Computed values

compound	symmetry	system	functional	remark	result
tetragonal scheelite bismuth vanadate	I4_1/a, #88	chlorine substituting for oxygen, 3.12% Cl	GGA-PBEsol	-	total magnetization of the cell 1 μ_B
zinc-blende magnesium selenide	-	indium substituting for magnesium, 1 in 27	r²SCAN	doubtful: the moment doesn't fit the electron count, so bands are partly filled on this k-mesh	total magnetization of the cell 0.748 μ_B; maximum atom-resolved spin moment 0.201 μ_B
Hf2N4Zr	Pm, #6	neutral interstitial fluorine atom, 28-atom cell	vdW-DF	-	total magnetization of the cell 1 μ_B; maximum atom-resolved spin moment 0.513 μ_B
cubic potassium tantalate	-	neutral interstitial tantalum, 40-atom cell	GGA-PBE	doubtful: the moment doesn't fit the electron count, so bands are partly filled on this k-mesh	total magnetization of the cell 1.963 μ_B; maximum atom-resolved spin moment 0.579 μ_B
AlAuO7V2	C2, #5	molybdenum substituting for vanadium, 1 in 6	GGA-PBEsol	-	total magnetization of the cell 1 μ_B; maximum atom-resolved spin moment 0.153 μ_B
CdHgTe2	P3m1, #156	neutral antisite cadmium on the tellurium sublattice (next to 1 Cd and 3 Hg), 36-atom cell	GGA-PBE	doubtful	total magnetization of the cell 0.132 μ_B; maximum atom-resolved spin moment 0.017 μ_B
Cs2ReCl6 (cesium hexachlororhenate)	Fm-3m, #225	sulfur substituting for chlorine, 1 in 24	GGA-PBEsol	-	total magnetization of the cell 11 μ_B; maximum atom-resolved spin moment 2.284 μ_B
AsIn2P	P3m1, #156	germanium substituting for indium (next to 1 As and 3 P), 5.56% Ge	HSE	doubtful	total magnetization of the cell 1 μ_B
Al2InN3	Cm, #8	carbon substituting for nitrogen (site 2 of 6), 1 in 18	r²SCAN	-	total magnetization of the cell 1 μ_B; maximum atom-resolved spin moment 0.342 μ_B
MgZnO2	P3m1	Li substituting for Mg (site 1 of 3), 1 in 9	PBEsol+U	doubtful	total magnetization of the cell 0.044 μ_B; maximum atom-resolved spin moment 0.005 μ_B
As2CaO6	P-31m, #162	silicon substituting for arsenic, 1 in 6	GGA-PBE	-	total magnetization of the cell 1 μ_B; maximum atom-resolved spin moment 0.109 μ_B
MoSSe7W3	P3m1, #156	bismuth substituting for tungsten (site 3 of 3), 1 in 9	PBE+D3(BJ)	doubtful	total magnetization of the cell 0.357 μ_B; maximum atom-resolved spin moment 0.073 μ_B